Calculated properties

Within PW6B95-D3(BJ)//ωB97X-D3(BJ), the gas-phase protolysis RhCp(CO)2 + N2H4 → Rh(NH2NH)(CO)2 + CpH (remark: the same calculation in ωB97M-V missed its lab check on transition metals' reaction enthalpies) is found to have a reaction enthalpy at 298 K of 93.1 kJ/mol.

Within PW6B95-D3(BJ)//ωB97X-D3(BJ), the oxidative addition reaction [Ru(tmm)(CO)2] + NH3 → [RuH(NH2)(tmm)(CO)2] in the gas phase (tmm: trimethylenemethane) (remark: the same calculation in ωB97M-V missed its lab check on transition metals' reaction enthalpies; a species has a lower, rearranged form) is found to have a reaction enthalpy at 298 K of 100.1 kJ/mol.

Within r²SCAN-D4//PBE0-D3(BJ), the gas-phase reaction BH2(NHMe) → BH3 + HN=CH2 (remark: not checked against measurements) is found to have a reaction enthalpy at 298 K of 277.8 kJ/mol.

the gas-phase reaction between SiHCl3 and SiH2 yielding the insertion product SiH2ClSiHCl2 was studied in CCSD(T)//ωB97X-D3(BJ), where its reaction enthalpy at 298 K equals -211.6 kJ/mol.

Within r²SCAN-D4//ωB97X-D3(BJ), the gas-phase protolysis Rh(C2H4)2Cp + HCl → Rh(C2H4)2Cl + CpH (remark: the same calculation in ωB97M-V missed its lab check on transition metals' reaction enthalpies) is found to have a reaction enthalpy at 298 K of 86.4 kJ/mol.

the gas-phase reaction Al(iPr-amd)Cl2 → Al(CH3)Cl2 + CH3CH(CH3)NC(CH3)NCHCH3 (iPr-amd: N,N'-diisopropylacetamidinate) was studied in PBE0-D3(BJ) (remark: not checked against measurements), where its reaction enthalpy at 298 K equals 296.4 kJ/mol and its reaction entropy at 298 K and 1 bar equals 211 J/(mol K).

Within r²SCAN-D4//PBE0-D3(BJ), the gas-phase reaction Br2 → 2 Br (remark: not checked against measurements) is found to have a reaction enthalpy at 298 K of 191.7 kJ/mol.

Within r²SCAN-D4//ωB97X-D3(BJ), the gas-phase reaction Mo(cyclo[CH2CHCHCHCHCHCH])(CO)2 + Si(NH2)4 → MoH(cyclo[CH2CHCHCHCHCHCH])(NHSi(NH2)3)(CO)2 (second reactant: a molecular model of an amino group; surface modeled: silicon nitride) (remark: not checked against measurements) is found to have a reaction enthalpy at 298 K of -30.1 kJ/mol.

Within CCSD(T)//PBE0-D3(BJ), the gas-phase reaction Al(CH3CH(CH2)CH3)2(MeCp) → AlH(CH3CH(CH2)CH3)(MeCp) + CH3C(CH2)CH3 (remark: the same calculation in ωB97M-V missed its lab check) is found to have a reaction enthalpy at 298 K of 99.7 kJ/mol.

the gas-phase reaction AuMe3(PMe3) + HF → AuMe2F(PMe3) + CH4 was studied in CCSD(T)//PBE0-D3(BJ) (remark: not checked against measurements), where its reaction enthalpy at 298 K equals -54.1 kJ/mol.

the gas-phase reaction GeH3(OSiMe3) → GeH2 + SiMe3(OH) was studied in CCSD(T)//PBE0-D3(BJ) (remark: not checked against measurements), where its reaction enthalpy at 298 K equals 182.3 kJ/mol.

the gas-phase reaction Al(CH3CH(CH2)CH3)Br2 → AlHBr2 + CH3C(CH2)CH3 was studied in ωB97M-V//PBE0-D3(BJ) in PySCF (remark: this method missed its lab check), where its reaction enthalpy at 298 K equals 117.0 kJ/mol.